[RPBE//rev-vdW-DF2] SiBrCl2(ads) → SiCl2(ads) + Br(ads) on C54-TiSi2(131) (Si/Ti termination, a < b < c): ETS − EIS, with the adsorbed reactant as initial state = 0.04 eV
[HSE06 + one-dimensional multiphonon theory] alpha-quartz silicon dioxide [No. 154], substitutional As on the Si site (As_Si), net spin 1 μB at charge 0 and 0 μB at charge -1 (remark: one charge is never the lowest (negative U); other routes probably dominate; such values missed their lab check badly, and real capture can be far faster): hole capture cross-section σp at 300 K via direct multiphonon emission, defect charge q = -1 before capture = 4e-24 cm², hole capture cross-section σp at 150 K via direct multiphonon emission, defect charge q = -1 before capture = 1.1e-24 cm², hole capture cross-section σp at 450 K via direct multiphonon emission, defect charge q = -1 before capture = 2.7e-23 cm², hole capture coefficient Cp at 300 K by direct multiphonon capture, initial charge state -1 = 2.3e-17 cm³/s, local Arrhenius activation energy of the cross-section for capturing a hole at charge -1, near 300 K = 0.09 eV
[rev-vdW-DF2//r2SCAN+rVV10] Cu2O(100) with bridging OH at an areal density of 5.6/nm², standing in for copper's native oxide, HfCl4 adsorbed on a full inhibitor layer of butanethiol (bound by BuSH + OH* → C4H9S* + H2O; 5.6 per nm²), 1.43 nm² cell (remark: not checked against measurements): adsorption energy for molecular (undissociated) adsorption, negative if favourable = -0.28 eV
[PBEsol] hydrogen-terminated Si(001) 2×1 surface, band of the rock of SiH2 bonded to two Si (the higher in wavenumber of 2 such; one mode per cell) at the reacting site before the step H* + H* → H2(g) (with both atoms from the first of two neighbouring top atoms that aren't dimerised (SiH-H and SiH-H); each site atom also has an outer H), 2.4 nm² cell (remark: not checked against measurements; less sure, as it couples to atoms that were held; rough, from few k-points): IIR per cell (in-plane, x + y) = 0.0 km/mol
[PBE0-D3(BJ)//ωB97X-D3(BJ)] reactant complex of the gas-phase protolysis MoOCl4 + (CH3)3CNH2 → MoO((CH3)3CNH)Cl3 + HCl, singlet (remark: not checked against measurements): enthalpy minus the summed enthalpies of the isolated reactants, all at 298 K = -89.3 kJ mol⁻¹
[ωB97M-V//ωB97X-D3(BJ)] gas-phase dissociation Ge(dmamp)2 → Ge(dmamp) + dmamp, dmamp: 1-dimethylamino-2-methyl-2-propoxo (remark: not checked against measurements): dissociation energy at 0 K = 4.19 eV
[r2SCAN] 4H-silicon carbide [No. 186], C antisite on the Si site next to substitutional Al on the Si site (C_Si–Al_Si), 4H polytype, charge -1, C1 symmetry, atom: the defect's C, with 4 C as neighbours: Einstein wavenumber ν̃_E in the stiffest direction with the remaining atoms held fixed = 724 cm^-1, Einstein-oscillator wavenumber ν̃_E for one atom vibrating along its second-stiffest axis in an otherwise rigid lattice = 678 cm^-1, lowest principal Einstein frequency of the atom with the rest of the lattice held fixed = 671 cm^-1
[HSE06 on r2SCAN geometries] a-InGaO (In:Ga = 1:1), Ga atom (bonded to 4 O; 3.51 Å from the defect) at an O vacancy holding one H (charge -1; as H on metal; the missing O was bonded to 2 In and 1 Ga; nearest metals Ga at 1.7 Å, In at 2.3 Å, In at 2.4 Å, Ga at 3.1 Å and In at 3.2 Å) (remark: such values missed their lab check; a learned potential made the glass; metals trap two of the electrons, and in HSE06 such forms are almost never as stable as charge +1): quadrupole interaction constant C_Q of the ⁷¹Ga nucleus = -20.0 MHz
[RPBE//rev-vdW-DF2] elementary step AlH3* + * → AlH2* + H* on RuAl(100) with Al termination: ETS − EIS, with the adsorbed reactant as initial state = 0.80 eV, ETS − E(gas-phase reactant) = -1.23 eV
[transition-state theory on rev-vdW-DF2//r2SCAN+rVV10] clean (111) facet of Pt, MoCl5 adsorbed on a full inhibitor layer of aniline (bound by aniline → aniline*; 1.8 per nm²), less one molecule per cell,, 1.67 nm² cell, gas at 10 Pa (remark: not checked against measurements; with estimated vibrations): log10 of the equilibrium fractional coverage by the intact molecule at 400 °C, ignoring reactions = 0.0
[rev-vdW-DF2] hydroxyl-terminated α-Al2O3(0001) (15.3 μ-OH/nm²), band of the O-H stretch of OH bonded to two Al (5 modes per cell) at the reacting site after the step O-H* + HfI4 → O-HfI3* + HI, 1.4 nm² cell (remark: not checked against measurements; the product may have lower forms): IR intensity per cell with the field normal to the surface = 230 km/mol
[r2SCAN-D4//ωB97X-D3(BJ)] CH2SiH3⁻ + CH2SiH3 channel of DEA to gaseous (CH2SiH3)2, parent molecule: 1,4-disilabutane (remark: not checked against measurements): thermochemical threshold Eth(0 K) = 2.31 eV
[r2SCAN-D4//ωB97X-D3(BJ)] electron-impact ion-pair formation from gas-phase W(NO) giving W⁺ + NO⁻ (remark: not checked against measurements; a ground state's spin is unsure): thermochemical threshold Eth(0 K) = 10.98 eV
[RPBE on rescaled r2SCAN geometries] nickel monoaluminide (NiAl) [No. 221], freestanding 1.82 nm thick membrane with (110) surface orientation, made, 9 atomic layers, with 8.6 H atoms/nm² adsorbed in an ordered layer on the top face (remark: not checked against measurements): hydrogen adsorption energy ΔE_ads per adatom (referenced to ½ H2, negative if favorable, without zero-point correction) = -0.16 eV
[r2SCAN+rVV10] hydroxylated monoclinic ZrO2(-111) slab carrying 2.3 terminal OH groups, 2.3 bridging OH groups and 2.3 H2O molecules per square nanometer, band of the bend of OH bonded to Zr (3 modes per cell), 1.3 nm² cell (remark: such values missed their lab check in r2SCAN+rVV10): harmonic wavenumber of the lowest mode in the band = 680 cm^-1, harmonic frequency ω of the band's highest-frequency mode = 688 cm^-1
[B2GP-PLYP-D3(BJ)//ωB97X-D3(BJ)] the gas-phase dissociative ionization e⁻ + SiMe3(OPh) → SiMe2(OPh)⁺ + CH3 + 2 e⁻ (remark: not checked against measurements): thermochemical threshold Eth(0 K) = 9.90 eV